Calculated properties

crystal; space group; case; theory; remark; result
MgInAlO₄; R3m, #160; titanium dopant on an aluminum site (Ti_Al), 1 in every 4 substituted; PBEsol; doubtful; "total magnetization of the cell 0.500 Bohr magnetons; maximum site-projected spin moment 0.382 Bohr magnetons"
HfSn₃O₈; C222, #21; nitrogen dopant on an oxygen site (N_O) (site 3 of 3), doped with 12.5% nitrogen; r2SCAN; -; total magnetization of the cell 1 Bohr magnetons